First-principles data

When the (110) surface of Zr2Au2In [P4/mbm] (ending in half a plane of In over Zr) is calculated with DFT (r2SCAN), the tensile surface stress averaged over directions is 1.6 N/m.
When the (210) surface plane of cubic PbTiO3 [Pm-3m] (outermost layer half a layer of PbO, subsurface TiO2) is calculated with DFT (r2SCAN), the tensile surface stress averaged over directions is 0.0 N/m.